DFT results

compound	space group	case	experimental value	functional	remark	result
TaOs2Al	Fm-3m	-	-	LDA	-	density of states within about 0.2 eV of the Fermi level 0.058 states/eV per atom
trigonal Pt₃TeSe₅	No. 156	biaxial ε_∥ = +2.4%, (0001) plane	-	r2SCAN+D3(BJ)	-	energy relative to the unstrained cell 12.70 meV/atom; mean in-plane stress, positive in tension 3.932 GPa
VYS₆	-	isolated sheet, in-plane ε_xx = ε_yy = +2.4%	-	PBEsol	-	mean distance to the nearest neighbour 2.283 Å; height between the outermost atoms 6.123 Å; shortest distance from V to its first shell of neighbours 2.405 Å; longest distance from V to its first shell of neighbours 2.671 Å
tetragonal AlIn₂YN₄	No. 139	under 2 GPa	-	PBE	-	lattice constant a 4.709 Å; lattice constant c 8.925 Å; density 6.738 g/cm³; mean distance to the nearest neighbour 2.157 Å; shortest distance from Y to its first shell of neighbours 2.355 Å; longest distance from Y to its first shell of neighbours 2.471 Å
C	-	sheet, +1.5% uniaxial strain in its plane, at right angles to a shortest lattice vector	-	HSE06	doubtful	work function 4.3 eV
rock-salt CdTe	Fm-3m	-	CdTe (F-43m): density 5.85 g/cm³ (polycrystal, hot-pressed)	PBEsol	-	density 7.354 g/cm³; mean distance to the nearest neighbour 3.004 Å; lattice constant a 6.007 Å; mean distance from the Cd site to its 6 nearest neighbours 3.004 Å
tetragonal Ni₂Mn	No. 139	-	-	PBEsol	not the ground state; doubtful	net moment 0.3 μB per atom
monoclinic Ti₃HfO₈	No. 12	biaxial ε_∥ = +3.6%, (001) plane	-	HSE06	-	theoretical band gap 3.3 eV
orthorhombic Pd₄Gd₃As₂P₂	No. 47	-	-	PBE+U	-	largest spin moment on one atom 6.920 μB
HfNi2Si2	I4/mmm	-	-	PBE	-	density of states within about 0.2 eV of the Fermi level 0.524 states/eV per atom
orthorhombic SiGe₇	No. 25	shear strain of +0.75% between the [100] and [010] directions	-	LDA	without LO-TO splitting	top optical phonon 397 cm⁻¹
HfSSe	P3m1	-	-	PBE+D3(BJ)	without LO-TO splitting	top optical phonon 304 cm⁻¹
trigonal Sn₂VS₆	No. 164	-1% strain applied along the [112̄0] axis	-	PBE+D3(BJ)	-	density of states within about 0.2 eV of the Fermi level 0.271 states/eV per atom; spin polarisation near the Fermi level 86.51 %; largest spin moment on one atom 1.160 μB; energy relative to the unstrained cell 0.695 meV/atom; uniaxial stress, positive in tension -1.157 GPa
Mg2ZnO3	P-3m1	-1.6% biaxial strain in the (0001) plane	-	GW (G0W0 from PBE)	-	theoretical band gap 5.2 eV
MgGeO3	R32	+1.6% biaxial strain in the (11-20) plane	-	PBE	-	mean electron mass 0.28 electron masses
rhombohedral YLiTe₂	No. 166	lattice fixed to that of LiSbTe₂	-	PBEsol	-	theoretical smallest direct gap 1.931 eV